First-principles data

transition-state theory on optB88-vdW//r²SCAN+rVV10 run on dehydrated a-SiO2 (1.4 free OH nm⁻², strained and exposed Si), reaction [C6H5N]H* + MoO2Cl2 → [C6H5N]MoO2Cl* + HCl at a full inhibitor layer of aniline (bound by aniline → C6H6N* + H*; 1.4 per nm²), 1.45 nm² cell, gas at 10 Pa (remark: not checked against measurements; one patch of a glass that a learned potential made; the slab has a lower form; with estimated vibrations) finished: log10 of the net rate per site in s⁻¹ at 250 °C, ignoring competing reactions = -5.4, log10 of the net rate per site in s⁻¹ at 400 °C, ignoring competing reactions = -4.5, log10 of the net rate per site in s⁻¹ at 550 °C, ignoring competing reactions = -3.9